amorphous InGaZnO4 with a low mass density of 5.24 g cm⁻³, Ga atom (neighbours O at 1.81, 1.83, 1.84 and 1.90 Å; nearest metal Zn at 2.74 Å), no defects, quench #4
functional: LAK ΔSCF on r2SCAN geometries
remark: not checked against measurements; a learned potential made the glass
EB(Ga 2p) − ⟨EB(Ga 2p, defect-free film)⟩: -0.34 eV